First-principles data

According to rVV10, C₄H₆N₄O₃S₂ (P1̄) (remark: doubtful) has a reciprocal of the direction-averaged inverse hole effective mass of 5.554 mₑ.

At the hybrid DFT (HSE06) level, RbKPb2P2 (P3m1) (on the lattice of RbKPb2As2) shows a computed smallest valence-to-conduction band gap at the same k-point of 1.056 eV and a reciprocal of the direction-averaged inverse hole effective mass of 0.505 mₑ.

According to DFT (r2SCAN), Mn₄CuAl₅ (P4/mmm) has a computed electronic band gap of 0.00 eV.

According to PET-MAD-S 1.6 (machine-learned potential), InGaAlN₃ (I4mm) has a VRH shear modulus G of 103.3 GPa, a VRH Young's modulus of 262.8 GPa, a C11 of 523.0 GPa, a C12 of 45.92 GPa, a C13 of 116.3 GPa and a C33 of 222.1 GPa.